Simulation summary

rhombohedral Al6 Au1 Gd2 Si4 (R-3m) | DFT-r2SCAN | mean Bader atomic volume of gadolinium: 18.6 Å^3 | mean Bader atomic volume of gold: 38.6 Å^3 | mean Bader atomic volume of aluminum: 8.0 Å^3 | mean Bader atomic volume of silicon: 33.4 Å^3
monoclinic C<sub>14</sub>H<sub>15</sub>NO (Pc) | r2SCAN+rVV10 | mean Bader atomic volume of carbon: 10.1 Å^3 | mean Bader atomic volume of hydrogen: 6.0 Å^3 | mean Bader atomic volume of oxygen: 16.8 Å^3 | mean Bader atomic volume of nitrogen: 15.4 Å^3
Mg2FeGa3 (Cmcm) | DFT-r2SCAN | Fe 3d orbital occupancy per atom: 6.9 | barycentre of the filled part of the Fe 3d band referenced to the Fermi energy: -2.49 eV | Ga 4s orbital occupancy per atom: 1.2 | barycentre of the filled part of the Ga 4s band referenced to the Fermi energy: -6.84 eV | Ga 4p orbital occupancy per atom: 2.8 | barycentre of the filled part of the Ga 4p band referenced to the Fermi energy: -3.84 eV
AgMo3O6(PO4)2 (P21/m) | DFT-HSE06 | max abs(m) in Mo atomic spheres: 0.39 μB